DFT results

| Compound | Symmetry | System | Functional | Remark | Substitution energy [eV] |
|---|---|---|---|---|---|
| NiTi | Pnma | Mo substituting for Ti, 1 in 16 | BEEF-vdW | doubtful: it includes the strain energy of another functional's geometry | 1.03 |
| Ca5Ga2Al | Fmmm | In substituting for Ga, 1 in 8 | LDA | doubtful: it includes the strain energy of another functional's geometry | 0.07 |